ωB97X-D3(BJ) gives gaseous GeH3(hmds)⁺ (doublet, cation of: (bis(trimethylsilyl)amino)germane) a charge on the Ge atom from Hirshfeld population analysis (HPA) of 0.43 e, a Hirshfeld charge per terminal H on the central Ge atom of -0.02 e, a Hirshfeld charge of the N(SiMe₃)₂ ligand of 0.62 e, a Hirshfeld spin population ρ_spin(Ge) of 0.03, a Hirshfeld spin density on each terminal H of the central Ge atom of 0.02 and a Hirshfeld spin population on the bis(trimethylsilyl)amido ligand of 0.93.